Q: What does PBEsol on HSE06 geometries give for the Y vacancy (V_{Y}) in cubic yttrium(III) oxide [Ia3̄] (charge -2, spin 1/2, on the Y site with 6 O at a mean 2.28 Å, about C1 symmetry, nucleus: Y with 6 O at 2.11 to 2.41 Å, 2.41 Å from the atom with the most spin) (remark: this charge is never the stable one; the isotropic part lacks core polarization)?
A: The isotropic ⁸⁹Y hyperfine coupling a is 4.75 MHz and the axial ⁸⁹Y hyperfine coupling b (A∥ = a + 2b) is -1.03 MHz.